First-principles data

| Formula | Space group | Case | Method | Remark | Result |
|---|---|---|---|---|---|
| 4H-SiC | - | C antisite on the Si site adjacent to Cl on the C site, C at the h site, Si at the k site, total moment 0 μB for q = +3 and 1 μB for q = +2, metastable geometry for q = +2 | HISS | such values missed their lab check | vertical PL energy, conduction band electron captured by the defect at q = +3 2.14 eV; E_opt (vertical), electron photoionization to the conduction band from charge +2 2.97 eV; vertical emission energy for radiative hole capture at charge state +2 0.71 eV; vertical hole photoionization energy of the defect in charge state +3 1.54 eV |
| wurtzite AlN | P63mc | Tc on Al's site, net spin 5 μB at charge -1 and 4 μB at charge -2 | DD-r²SCAN | such values missed their lab check | vertical PL energy, conduction band electron captured by the defect at q = -1 0.11 eV; E_opt (vertical), electron photoionization to the conduction band from charge -2 1.74 eV; vertical emission energy for radiative hole capture at charge state -2 4.91 eV; vertical hole photoionization energy of the defect in charge state -1 6.53 eV |
| Si | - | Te on a lattice site adjacent to an interstitial C atom, net magnetization 0 μB (q = +2), 1 μB (q = +1) | DFT (r2SCAN) | such energies were too low in their lab check | vertical PL energy, conduction band electron captured by the defect at q = +2 0.40 eV; vertical hole photoionization energy of the defect in charge state +2 0.37 eV |
| quartz (SiO2) | P3221, trigonal | C on the Si site adjacent to an interstitial H atom, net magnetization 0 μB (q = +1), 1 μB (q = 0), metastable geometry for q = 0 | hybrid DFT (HSE06) | one charge is never the lowest (negative U); such energies were too low in their lab check | vertical PL energy, conduction band electron captured by the defect at q = +1 0.63 eV; E_opt (vertical), electron photoionization to the conduction band from charge 0 5.41 eV; vertical emission energy for radiative hole capture at charge state 0 2.41 eV; vertical hole photoionization energy of the defect in charge state +1 7.19 eV |
| diamond (C) | - | Zn on a lattice site, net magnetization 1 μB (q = -1), 0 μB (q = -2) | HISS | such values missed their lab check | vertical PL energy, conduction band electron captured by the defect at q = -1 2.52 eV; E_opt (vertical), electron photoionization to the conduction band from charge -2 2.87 eV; vertical emission energy for radiative hole capture at charge state -2 3.15 eV; vertical hole photoionization energy of the defect in charge state -1 3.50 eV |
| monoclinic ZrO2 | - | Ag on the Zr site, net magnetization 1 μB (q = +2), 0 μB (q = +1), metastable geometry for q = +1 | hybrid DFT (HSE06) | the same atoms are lower as another defect; such energies were too low in their lab check | vertical PL energy, conduction band electron captured by the defect at q = +2 3.79 eV |
| cubic Y2O3 | Ia-3, cubic | Zn on the Y site, at the Y site with 6 O neighbors (average distance 2.28 Å), spin moment 2 μB in the +1 charge state and 1 μB in the 0 charge state | DD-r²SCAN | the same atoms are lower as another defect; the host also self-traps holes; such values missed their lab check | vertical emission energy for radiative hole capture at charge state 0 0.38 eV; vertical hole photoionization energy of the defect in charge state +1 2.93 eV |
| sapphire (Al2O3) | - | vanadium on the Al site, net magnetization 1 μB (q = +1), 2 μB (q = 0) | DFT (r2SCAN) | such energies were too low in their lab check | vertical PL energy, conduction band electron captured by the defect at q = +1 3.72 eV; E_opt (vertical), electron photoionization to the conduction band from charge 0 6.01 eV; vertical emission energy for radiative hole capture at charge state 0 1.14 eV; vertical hole photoionization energy of the defect in charge state +1 3.43 eV |